(010) PtPd₅ surface (space group C2/m), slab thickness = 12.4 Å by TM => density of states N(E) averaged over approximately EF ± 0.2 eV 2.179 states/eV per atom
SrSn₂Ge₂ (space group P3̄m1) by HSE12s+SOC => density of states N(E) averaged over approximately EF ± 0.2 eV 0.227 states/eV per atom
Mn2TiS4 (space group Cm), (010) surface, 8.0 Å film by GGA-PBEsol (remark: doubtful) => density of states N(E) averaged over approximately EF ± 0.2 eV 0.655 states/eV per atom, electron spin polarization in an energy window around EF -8.65 %, maximum site-projected spin moment 3.075 μB
Ru4GeSi3 (space group P4/mmm) by HSE => density of states N(E) averaged over approximately EF ± 0.2 eV 0.106 states/eV per atom
DyCuSn (space group P6₃mc) by v2-sregTM => density of states N(E) averaged over approximately EF ± 0.2 eV 1.644 states/eV per atom, electron spin polarization in an energy window around EF -90.33 %, maximum site-projected spin moment 4.745 μB
(101̄0) Zr₆RuIn surface (space group R3̄), slab thickness = 9.3 Å by r²SCAN => density of states N(E) averaged over approximately EF ± 0.2 eV 1.044 states/eV per atom
(112̄0) ordered ScTe₀.₅Se₀.₅ surface (space group P6̄m2), slab thickness = 3.9 Å by HISS => density of states N(E) averaged over approximately EF ± 0.2 eV 0.584 states/eV per atom
Zr3O (space group R-3c), (10-10) surface, 6.5 Å film by GGA-PBEsol => density of states N(E) averaged over approximately EF ± 0.2 eV 0.777 states/eV per atom
Hf4ZnGa (space group P4/mcc), (101) surface, 8.1 Å film by HSE03 => density of states N(E) averaged over approximately EF ± 0.2 eV 0.857 states/eV per atom
ordered Zr₀.₂₅Ti₀.₇₅Te₂ (space group R3̄m), nanosheet, 2 layers thick by rVV10 (remark: doubtful) => density of states N(E) averaged over approximately EF ± 0.2 eV 0.377 states/eV per atom
(112̄0) SrCaAu₂Zn₂ surface (space group P3̄m1), slab thickness = 11.3 Å by LDA => density of states N(E) averaged over approximately EF ± 0.2 eV 0.522 states/eV per atom
(001) Nb₆Mo₅Rh surface (space group Immm), slab thickness = 20.3 Å by r²SCAN => density of states N(E) averaged over approximately EF ± 0.2 eV 0.703 states/eV per atom
Pd₄Au₅, film, in (100) orientation,, thickness ≈ 8 Å, indexed as {110} in the underlying cubic cell, Zn substituted for the outermost Au by HSE12s+SOC => density of states N(E) averaged over approximately EF ± 0.2 eV 0.298 states/eV per atom
SrIrNiSb₂, film, in (100) orientation,, thickness ≈ 11 Å, indices referred to the ordered cell by GGA-PBEsol => density of states N(E) averaged over approximately EF ± 0.2 eV 0.655 states/eV per atom
La4YGa5 (space group P4/mmm), (101) surface, 14.4 Å film by GGA-PBEsol (remark: doubtful) => density of states N(E) averaged over approximately EF ± 0.2 eV 0.636 states/eV per atom
CrFe₃Ir₄ (space group I4/mmm) by r2SCAN+SOC (remark: doubtful) => density of states N(E) averaged over approximately EF ± 0.2 eV 0.873 states/eV per atom, maximum site-projected spin moment 2.906 μB, highest atom-resolved orbital moment mL in absolute value 0.081 μB
Zr₃NbCu₂ (space group P4/mmm) by GGA-PBEsol => density of states N(E) averaged over approximately EF ± 0.2 eV 1.196 states/eV per atom, c11 137.2 GPa, c12 147.0 GPa, c13 106.8 GPa, c33 144.9 GPa, c44 52.51 GPa
GdCo₂B₂ (space group I4/mmm) by TASK => density of states N(E) averaged over approximately EF ± 0.2 eV 0.309 states/eV per atom, electron spin polarization in an energy window around EF 1.25 %, maximum site-projected spin moment 6.816 μB
(100) V₃P surface (space group I4̄), slab thickness = 11.6 Å by HSE => density of states N(E) averaged over approximately EF ± 0.2 eV 0.404 states/eV per atom
(001) TiV₂Si₆ surface (space group C222), slab thickness = 12.8 Å by r2SCAN+D3(BJ)-ATM => density of states N(E) averaged over approximately EF ± 0.2 eV 0.553 states/eV per atom
(112̄0) Rh₂Zn₄GeSi surface (space group P6̄m2), slab thickness = 10.2 Å by HSE (remark: doubtful: the cells may differ in a second way, such as a distortion that only some of them made, so their differences needn't come from the stated change) => density of states N(E) averaged over approximately EF ± 0.2 eV 0.253 states/eV per atom
In4GeS3 (space group Pmmn), (100) surface, 8.3 Å film by HSE => density of states N(E) averaged over approximately EF ± 0.2 eV 0.265 states/eV per atom
(111) Pd₆Zn₂B surface (space group Fm3̄m), slab thickness = 13.7 Å by BEEF-vdW => density of states N(E) averaged over approximately EF ± 0.2 eV 0.239 states/eV per atom
rock-salt ThN (space group Fm-3m) by r2SCAN+SOC => density of states N(E) averaged over approximately EF ± 0.2 eV 0.470 states/eV per atom, mean Fermi velocity ⟨vF⟩ 7.377 10⁵ m/s
(101̄0) MgScGa surface (space group P6₃/mmc), slab thickness = 4.1 Å by HSE12s => density of states N(E) averaged over approximately EF ± 0.2 eV 0.835 states/eV per atom
Sc2ZrCo3 (space group P4/mmm) by r²SCAN => density of states N(E) averaged over approximately EF ± 0.2 eV 0.377 states/eV per atom, electron spin polarization in an energy window around EF 44.55 %, maximum site-projected spin moment 1.221 μB
(110) Ni₃ZnAl₂ surface (space group P4/mmm), slab thickness = 4.1 Å by HISS => density of states N(E) averaged over approximately EF ± 0.2 eV 0.392 states/eV per atom
V₂Ni₃ (space group Cmcm) by r²SCAN => density of states N(E) averaged over approximately EF ± 0.2 eV 0.814 states/eV per atom, electron spin polarization in an energy window around EF 7.59 %, maximum site-projected spin moment 0.744 μB
(101̄0) In₆N₃PAs₂ surface (space group P31m), slab thickness = 17.3 Å by N12 => density of states N(E) averaged over approximately EF ± 0.2 eV 0.063 states/eV per atom
Ti₂Rh₃Cu, film, in (101̄0) orientation,, thickness ≈ 7 Å, indexed as {211} in the underlying cubic cell, Au substituted for the outermost Cu by GGA-PBEsol => density of states N(E) averaged over approximately EF ± 0.2 eV 0.759 states/eV per atom
Au₂ZnAl₂ (space group Pmmn) by vdW-DF-cx => density of states N(E) averaged over approximately EF ± 0.2 eV 0.232 states/eV per atom
WB₄ (space group P6₃/mmc) by r²SCAN => density of states N(E) averaged over approximately EF ± 0.2 eV 0.094 states/eV per atom